DFT results

LaAgSb2 (space group P4/nmm)
functional: GGA-PBEsol
density of states within about 0.4 eV of the Fermi level: 0.281 states/eV per atom

L12-ordered NiPt3, neutral Ni vacancy defect, 32-atom host supercell
functional: GGA-PBEsol
density of states within about 0.4 eV of the Fermi level: 1.432 states/eV per atom
spin polarisation near the Fermi level: -26.17 %
net spin moment of the cell: 7.6 μB
largest spin moment on one atom: 0.716 μB

Co4HfZrGe4 (space group Cmmm)
functional: LDA
density of states within about 0.4 eV of the Fermi level: 0.682 states/eV per atom

TaWN2 (space group Pmm2), neutral W-on-Ta antisite, 32-atom cell
functional: GGA-PBEsol
density of states within about 0.4 eV of the Fermi level: 0.395 states/eV per atom

WNbGeSi3 (space group Pm)
functional: optB88-vdW
density of states within about 0.4 eV of the Fermi level: 0.275 states/eV per atom

Nb2W2Se5Te3 (space group P3m1)
functional: r²SCAN
density of states within about 0.4 eV of the Fermi level: 0.408 states/eV per atom

MoSi (space group P2_13), substitutional Bi impurity at the Si site, with 25% bismuth
functional: WC
density of states within about 0.4 eV of the Fermi level: 0.604 states/eV per atom

TiNbO4 (space group Cmmm)
functional: MS2
remark: doubtful
density of states within about 0.4 eV of the Fermi level: 0.440 states/eV per atom